First-principles data

formula & space group & case & theory & result \\
\hline
AlCo$_4$Nb & F$\bar{4}$3m, #216 & - & PBEsol & atomic volume 11.8 Å³ per atom \\
distrontium cuprate (Sr$_2$CuO$_3$) & Immm, #71 & ε_[001] = +2%, uniaxial & PET-MAD-S 1.6 (machine-learned potential) & strain energy per atom 2.892 meV/atom; uniaxial stress σ (positive in tension) 3.121 GPa \\
nickel disulfide (NiS$_2$) & Pa$\bar{3}$, #205 & at the lattice parameters of AgS$_2$ & LDA & net spin moment 0.00 μB/atom \\
tin disulfide (SnS$_2$) & R$\bar{3}$m, #166 & - & rVV10 & lowest zone-centre optic mode frequency (negative when imaginary) 24.88 cm-1 \\